| Crystal | Symmetry | System | Method | E_vac − EF [eV] |
|---|---|---|---|---|
| Ti4BN2 (31-1) | C2/m | - | DFT (r2SCAN) | 3.87 |
| Ga3CdSr (100) | I-4m2 | - | DFT (r2SCAN) | 3.72 |
| GaNiHf4 (100) | P4/mcc | spin-paired calculation | DFT (PBEsol) | 4.21 |
| CoIr2Te6 | C2/m | (201) surface | DFT (r2SCAN) | 5.07 |
| CaLaAuSi3 | Fmmm | (012) surface | DFT (r2SCAN) | 3.61 |
| ZnRuNb6 (321) | Pm-3 | - | DFT (r2SCAN) | 3.81 |
| Ti4CN3 (01-18) | R-3m | - | DFT (r2SCAN) | 3.04 |
| Nb4ZnSi | P4/mcc | (332) surface | DFT (r2SCAN) | 4.19 |
| OsW2B2 (221) | Pnnm | - | DFT (r2SCAN) | 4.97 |
| Ru2WLi (331) | Fm-3m | - | DFT (r2SCAN) | 3.97 |
| Sn2AgSe3 (110) | Immm | - | r2SCAN+rVV10 | 4.55 |
| RhPdO2 delafossite (11-20) | - | - | DFT (r2SCAN) | 4.59 |
| ZnZr4N3 | P63/mmc | (10-12) surface | DFT (r2SCAN) | 3.01 |
| Al5Ba3 (0001) | P6_3/mmc | - | DFT (r2SCAN) | 2.08 |
| PdSi (100) | P2_13 | - | DFT (r2SCAN) | 4.75 |
| Sc5Bi4Te | I4/m | (001) surface | r2SCAN+rVV10 | 3.87 |
| PdSr2Ge3 (010) | Fmmm | - | DFT (r2SCAN) | 1.83 |
| tau-Ni20Ti3B6 (111) | - | spin-paired calculation | DFT (r2SCAN) | 4.70 |
| La3Si2O (110) | C2/c | - | r2SCAN+rVV10 | 2.03 |
| Hf4N5 (31-2) | C2/m | - | DFT (r2SCAN) | 2.47 |
| Ir3HfMg2 (100) | Cmmm | - | DFT (r2SCAN) | 4.50 |
| Sn3La6N2 (001) | I4/mmm | - | DFT (r2SCAN) | 2.86 |
| Cu2Ti3O (310) | P4_132 | - | DFT (PBEsol) | 3.96 |
| Ga3Y5 (10-11) | P6_3/mcm | - | DFT (r2SCAN) | 3.17 |
| Ni3In | Pm-3m | (111) surface | DFT (r2SCAN) | 4.61 |
| NiYP (11-28) | P6_3/mmc | spin-paired calculation | DFT (r2SCAN) | 3.49 |
| ZrLaSb (001) | P4/nmm | - | DFT (r2SCAN) | 2.06 |
| Hf5Si3N (0001) | P6_3/mcm | - | DFT (PBEsol) | 3.49 |
| MnGa26N27 | Fm-3m | (100) surface | DFT (r2SCAN) | 3.48 |
| V6Si5 (001) | Ibam | - | DFT (PBEsol) | 3.94 |
| TiRu4Al3 | I4/mmm | (100) surface | RPBE | 4.54 |
| Pd2Se (301) | Pnma | - | r2SCAN+rVV10 | 5.13 |